Within r²SCAN+rVV10, interstitial N in trigonal Te in P3121 is found to have a distance from the N atom to its nearest neighbour, Te (charge +1) of 1.98 Å, a distance from the N atom to its nearest neighbour, Te (charge 0) of 1.99 Å and a distance from the N atom to its nearest neighbour, Te (charge -1) of 1.96 Å.